Calculated properties

According to DFT-PBE, TlHgCl3 [Pm-3m] has a bulk modulus B of 30 GPa.
According to hybrid DFT (HSE06), barium manganese oxide (Ba3Mn2O8) [R-3m, #166] has a calculated electronic band gap of 3.26 eV.